Computed values

Task: estimate the r²SCAN with spin-orbit coupling result for CdAl2GeAs4 (space group I-42m).
Answer: spin-orbit split-off energy Δ_SO (r2SCAN) 0.300 eV, r2SCAN spin splitting at the valence band maximum 0.000 meV, r2SCAN k-linear spin-splitting coefficient at the VBM 0.01 eV Å, Rashba character of the spin texture around the valence band maximum in r²SCAN 0.00 % and CB-edge spin splitting Δ_c from r2SCAN 0.000 meV

Task: estimate the r²SCAN with spin-orbit coupling result for CdAl2SiSb4 (space group I-42m).
Answer: spin-orbit split-off energy Δ_SO (r2SCAN) 0.639 eV, r2SCAN spin splitting at the valence band maximum 0.000 meV, r2SCAN k-linear spin-splitting coefficient at the VBM 0.18 eV Å, Rashba character of the spin texture around the valence band maximum in r²SCAN 0.00 % and r²SCAN VB-edge uniaxial spin fraction 50 %